DFT results

PBE0-1/3 gives Ag2SnSe2Te (Cmc2_1, no. 36) (at 1.5 GPa) a cell volume per atom of 28.7 Å³ per atom.

HSE06 gives CsAuF6 (R-3) a cell volume per atom of 19.4 Å³ per atom.